According to LAK on r²SCAN geometries, an O atom (bonded to 2 Ga and 1 Zn at 1.82 to 1.93 Å) in amorphous In-Ga-Zn oxide (In:Ga:Zn = 1:4:1) (defect-free, quenched sample 6) (remark: such values missed their lab check; a learned potential made the glass) has a ¹⁷O C_Q of 5.59 MHz.

According to ωB97M-V/C-PCM//B3LYP-D4, the O-O-bond-conserving cleavage of the Si-N bond of Si(NH$_{2}$)(OH)$_{2}$-NHSiH$_{3}$ by anionic HO$_{2}$⁻ in water (cluster model of silicon nitride) (3 additional explicit water molecules, 1 M etchant, associative pathway, not the lowest path found) (remark: this method missed its lab check; ωB97M-V's Si-N barriers are far below those from measured etch rates) has a Gibbs energy of activation at 25 °C taken as the largest increase from the reactants or any preceding minimum of 59.5 kJ mol⁻¹.